Calculated properties

trigonal Te (#152), uniaxially strained by -0.5% along [0001] by HSE06 → wavenumber of the lowest-lying optical phonon at the Brillouin zone centre (negative if imaginary) 82.81 1/cm
tetragonal AuAg$_{4}$ (#87), at 10 GPa by PET-OMat-S (machine-learned potential) → wavenumber of the lowest-lying optical phonon at the Brillouin zone centre (negative if imaginary) 99.62 1/cm
monoclinic TiNbSe$_{4}$ (#10), (001) biaxial strain, ε = +2% by GFN1-xTB (tight binding) (remark: doubtful: it relaxed to a cell whose proportions differ from the given one's by over 8%) → wavenumber of the lowest-lying optical phonon at the Brillouin zone centre (negative if imaginary) 50.55 1/cm
SnMo3Se8 (R-3) by PBEsol → wavenumber of the lowest-lying optical phonon at the Brillouin zone centre (negative if imaginary) 46.37 1/cm
monoclinic LaY$_{3}$Pd$_{4}$O$_{10}$ (#6), (001) biaxial strain, ε = -1.2% by r²SCAN → wavenumber of the lowest-lying optical phonon at the Brillouin zone centre (negative if imaginary) 99.75 1/cm, one-third of the trace of the high-frequency dielectric tensor 6.512, direction-averaged n(0) 2.552
tetragonal HfAg$_{5}$ (#123), under biaxial strain of +2% in the (001) plane, other dimensions fixed by r²SCAN → wavenumber of the lowest-lying optical phonon at the Brillouin zone centre (negative if imaginary) 50.21 1/cm
hexagonal TiBiS$_{2}$ (#187), [11$\bar{2}$0]–[0001] shear strain: +5.4% by PBEsol → wavenumber of the lowest-lying optical phonon at the Brillouin zone centre (negative if imaginary) 38.59 1/cm
monoclinic Cd$_{2}$Hg$_{2}$SeS$_{2}$Te (#6), uniaxially strained by +2% along [010] by SevenNet-l3i5 (machine-learned potential) → wavenumber of the lowest-lying optical phonon at the Brillouin zone centre (negative if imaginary) 18.63 1/cm
tetragonal YTaGe (#129) by PBEsol → wavenumber of the lowest-lying optical phonon at the Brillouin zone centre (negative if imaginary) 112.5 1/cm, phonon contribution to the basal-plane electrical resistivity at 300 K 52.17 μΩ cm, ρ$_{ph}$(300 K) along c 83.62 μΩ cm, electron-phonon interaction constant lambda 0.561, mean free path of electrons at 300 K 3.064 nm
monoclinic Ga$_{5}$N$_{2}$AsSb$_{2}$ (#8) by r²SCAN → wavenumber of the lowest-lying optical phonon at the Brillouin zone centre (negative if imaginary) 54.56 1/cm
Ba2Al7Sn (P-4m2) by PBEsol → wavenumber of the lowest-lying optical phonon at the Brillouin zone centre (negative if imaginary) 64.49 1/cm, phonon contribution to the basal-plane electrical resistivity at 300 K 13.79 μΩ cm, ρ$_{ph}$(300 K) along c 101.4 μΩ cm, electron-phonon interaction constant lambda 0.318, mean free path of electrons at 300 K 11.58 nm
Sr2GeSe4 (Ama2), -2.25% biaxial strain in the (001) plane by r²SCAN → wavenumber of the lowest-lying optical phonon at the Brillouin zone centre (negative if imaginary) 42.80 1/cm, one-third of the trace of the high-frequency dielectric tensor 5.550, direction-averaged n(0) 2.356
rhombohedral CaGeIn$_{4}$Se$_{8}$ (#160) by SevenNet-0 (machine-learned potential) → wavenumber of the lowest-lying optical phonon at the Brillouin zone centre (negative if imaginary) 32.78 1/cm
orthorhombic ScGaAl$_{2}$N$_{4}$ (#25), (001) biaxial strain, ε = +1% by PBEsol → wavenumber of the lowest-lying optical phonon at the Brillouin zone centre (negative if imaginary) 155.0 1/cm, one-third of the trace of the high-frequency dielectric tensor 5.683, direction-averaged n(0) 2.384
rhombohedral ordered In$_{0.5}$Al$_{0.5}$Sb (#160), uniaxially strained by -0.8% along [11$\bar{2}$0] by r²SCAN → wavenumber of the lowest-lying optical phonon at the Brillouin zone centre (negative if imaginary) 30.74 1/cm
Ca3MgPSbI2 (Pm) by PET-MAD-S 1.6+D3(BJ) (machine-learned potential) → wavenumber of the lowest-lying optical phonon at the Brillouin zone centre (negative if imaginary) 53.00 1/cm